r2SCAN predicts that Sc3NiZn2 in P4/mmm has a median phonon energy weighted by contribution to the resistivity at 77 K of 9.2 meV.
r2SCAN gives Y3AsS6 in Cmc21 an energy difference ΔE (non-polar reference minus polar structure) of 193 meV per atom.
r2SCAN + spin-orbit coupling gives electrons in MgGeAs2 in I-42d a 600 K Seebeck coefficient when doped to 1e+18 carriers per cubic centimeter of -398 uV/K, a 600 K Seebeck coefficient when doped to 1e+19 carriers per cubic centimeter of -249 uV/K, a 600 K Seebeck coefficient when doped to 1e+20 carriers per cubic centimeter of -196 uV/K and a 600 K Seebeck coefficient when doped to 1e+21 carriers per cubic centimeter of -106 uV/K.
r2SCAN gives Na6Be8O11 in P-1 a one-dimensional rms displacement of Na atoms at 298 K of 0.137 Å, a one-dimensional rms displacement of Be atoms at 298 K of 0.090 Å and a one-dimensional rms displacement of O atoms at 298 K of 0.100 Å.
r2SCAN + spin-orbit coupling gives CB electrons in hambergite (Be2(BO3)(OH)) a 300 K Seebeck coefficient when doped to 1e+18 carriers per cubic centimeter of -418 uV/K, a 300 K Seebeck coefficient when doped to 1e+19 carriers per cubic centimeter of -225 uV/K and a 300 K Seebeck coefficient when doped to 1e+20 carriers per cubic centimeter of -69 uV/K.
r2SCAN+U predicts that NiGa2O4 in Imma (at 600 K) has a frequency at which the normalised accumulated lattice thermal conductivity reaches 50% of 74 1/cm and a frequency at which the normalised accumulated lattice thermal conductivity reaches 90% of 185 1/cm.
HSE06 + spin-orbit coupling gives CB electrons in Ca2ScGaS5 in Cmc21 a maximum PF/τ at 300 K of 4.4 ×10¹⁰ W/(m K² s), a maximum PF/τ at 600 K of 12 ×10¹⁰ W/(m K² s) and a maximum PF/τ at 900 K of 18 ×10¹⁰ W/(m K² s).
r2SCAN gives CdBeSe2 in Pna21 an elastic stiffness constant C11 of 98.4 GPa, an elastic stiffness constant C12 of 48.4 GPa, an elastic stiffness constant C13 of 34.7 GPa, an elastic stiffness constant C22 of 107 GPa, an elastic stiffness constant C23 of 41.2 GPa and an elastic stiffness constant C33 of 122 GPa.